* aluminum-doped 4H-SiC with a doping concentration of 10^17.5 cm⁻³, annealed at 1200 °C after growth at 1200 °C, an anion share of 1 and a hydrogen pressure of 10^−1 bar: VASP (PBEsol) (remark: hydrogen from H2 or its compound with the anion, whichever gives it the lower chemical potential) log10 of the hole concentration in cm⁻³ 17.09, dopant supersaturation -0.976 eV
* WS2, doped with 10^20.7 cm⁻³ Ta, grown at 400 °C with anion share 0: our DFT code (r2SCAN) log10 of the hole concentration in cm⁻³ 20.70, acceptor level above the valence band maximum 0.110 eV, dopant supersaturation 0.241 eV
* ZnTe with 10^17.45 arsenic dopant atoms per cubic centimetre, synthesized at 700 °C with the anion share set to 0.6: VASP (PBEsol with hybrid band edges) log10 of the hole concentration in cm⁻³ 17.36, acceptor level above the valence band maximum 0.0495 eV, log₁₀(compensating charge density/cm⁻³) 13.24, dopant supersaturation -0.306 eV
* GaAs doped with beryllium (10^18 cm⁻³) and sulfur (10^18.9 cm⁻³) at a growth temperature of 600 °C and an anion share of 0.7: VASP (PBEsol) log10 of the hole concentration in cm⁻³ 10.11, log₁₀(compensating charge density/cm⁻³) 18.89, log₁₀ of the solute saturation concentration in cm⁻³ 16.79, dopant supersaturation 0.105 eV